According to DD-RSH-CAM, orthorhombic ZnSiPAs (space group I2_12_12_1, No. 24) has a calculated band gap of 1.85 eV.

According to BLYP, tetragonal TiPtCu2 (space group P4/mmm, No. 123) has a lowest zone-center optical phonon frequency (negative if imaginary) of 73.23 cm^-1.